Calculated properties

| Compound | Symmetry | System | Functional | Remark | Result |
|---|---|---|---|---|---|
| C7H10NO5P | P-1 | at 2 gigapascals | r²SCAN+D3(BJ) | - | hole mass (harmonic mean over directions) 1.927 m_e |
| Ag3TeS3F | R3m | - | SevenNet-l3i5 (machine-learned potential) | - | elastic constant C44 4.25 GPa; Poisson's ratio (Hill average) 0.412; longitudinal speed of sound in a polycrystal 2.983 km/s; transverse speed of sound in a polycrystal 1.155 km/s; elastic Debye temperature 134.4 K |
| Sc5MnPd4 | P4/mmm | - | r2SCAN meta-GGA | - | bulk modulus 101 GPa |
| MnPdSeS3 | Cm | - | rSCAN | - | largest spin moment on one atom 3.176 μB |
| C10H6S2 | P-1 | - | HSE06+D3 | - | calculated band gap 3.35 eV |
| Ag3In2 | P-3m1 | - | DFT (PBEsol) | - | lattice constant a 4.593 Å; lattice constant c 5.606 Å; density 8.971 g/cm³; mean distance to the nearest neighbour 2.790 Å |
| Mn3B4 | Immm | -1% biaxial strain in the (010) plane | PBEsol+DMFT | - | largest lasting moment of a d shell in the paramagnet 1.112 μB; largest instantaneous moment of a d shell 2.140 μB; mass enhancement of the quasiparticles 2.743 |
| C10F4N4S4 | P21/c | - | rVV10 | - | bulk modulus 13 GPa |
| tetragonal SrSnO3 | I4/mcm | -2.4% axial strain in the [110] direction | r2SCAN meta-GGA | - | median energy of the optical transitions 9.659 eV; energy relative to the unstrained cell 6.148 meV/atom; uniaxial stress, positive in tension -6.013 GPa |
| BaSrS2O8 | P-3m1 | - | SevenNet-0 (machine-learned potential) | - | shear modulus (Hill average) 18.51 GPa; Young's modulus (Hill average) 49.14 GPa; elastic constant C11 73.89 GPa; elastic constant C12 36.94 GPa; elastic constant C13 33.26 GPa; elastic constant C33 71.75 GPa |
| Ni7Zn3 | C2/m | - | DFT (PBEsol) | - | volume 11.0 Å³ per atom |
| NbWGe2Si2 | C2/m | at 2.5 gigapascals | DFT (PBEsol) | - | volume 14.4 Å³ per atom |
| HfZrSiO6 | I4mm | - | MS-B86bl | doubtful: it includes the strain energy of another functional's geometry | formation energy -2.54 eV per atom |
| MgPbP2 | I-42d | - | GLLB-SC | - | hole mass (harmonic mean over directions) 0.276 m_e |
| cubic perovskite RbCaH3 | - | - | r2SCAN meta-GGA | - | mean electron effective mass 0.51 electron masses |
| BiAt3 | R-3 | - | PET-MAD-S 1.6+D3(BJ) (machine-learned potential) | - | lowest optical phonon at the zone centre (negative if imaginary) 25.04 cm⁻¹ |